Calculated properties

C11H18O3 (P2_1, #4) by r2SCAN+rVV10 -> C 2p PDOS per atom integrated over occupied states 2.9, occupied C 2p band centre relative to the VBM -4.21 eV, H 1s PDOS per atom integrated over occupied states 0.7, occupied H 1s band centre relative to the VBM -4.56 eV, O 2p PDOS per atom integrated over occupied states 4.6, occupied O 2p band centre relative to the VBM -3.76 eV
Sr2Ir2Zn3Ga (Cm, #8) by r2SCAN -> Ir 5d PDOS per atom integrated over occupied states 8.6, EF-referenced center of mass of the occupied Ir 5d partial DOS -2.29 eV, Zn 3d PDOS per atom integrated over occupied states 10, EF-referenced center of mass of the occupied Zn 3d partial DOS -7.22 eV, Ga 4s PDOS per atom integrated over occupied states 1.5, EF-referenced center of mass of the occupied Ga 4s partial DOS -6.53 eV
Ca3Si4 (P6_3/m, #176) by r2SCAN -> Si 3p PDOS per atom integrated over occupied states 3.5, occupied Si 3p band centre relative to the VBM -2.51 eV
ScTaO4 (Pnc2, #30) by r2SCAN -> Sc 3d PDOS per atom integrated over occupied states 1.1, occupied Sc 3d band centre relative to the VBM -2.60 eV, Ta 5d PDOS per atom integrated over occupied states 2.3, occupied Ta 5d band centre relative to the VBM -3.63 eV, O 2p PDOS per atom integrated over occupied states 4.9, occupied O 2p band centre relative to the VBM -2.18 eV
LaYAg2Sn2 (P3m1, #156) by r2SCAN -> Ag 4d PDOS per atom integrated over occupied states 9.7, EF-referenced center of mass of the occupied Ag 4d partial DOS -5.43 eV, Sn 5s PDOS per atom integrated over occupied states 1.4, EF-referenced center of mass of the occupied Sn 5s partial DOS -7.81 eV, Sn 5p PDOS per atom integrated over occupied states 3.2, EF-referenced center of mass of the occupied Sn 5p partial DOS -2.37 eV
L12 TiZn3 (Pm-3m) by r2SCAN -> Ti 3d PDOS per atom integrated over occupied states 3.5, EF-referenced center of mass of the occupied Ti 3d partial DOS -1.39 eV, Zn 3d PDOS per atom integrated over occupied states 10, EF-referenced center of mass of the occupied Zn 3d partial DOS -7.39 eV
Ni15Zn4Ge (P4/mmm, #123) by r2SCAN -> Ge 4p PDOS per atom integrated over occupied states 3.1, EF-referenced center of mass of the occupied Ge 4p partial DOS -4.97 eV
Rb2PtI2Br4 (I4/mmm) by r2SCAN+rVV10 -> Br 4p PDOS per atom integrated over occupied states 5.4, occupied Br 4p band centre relative to the VBM -2.06 eV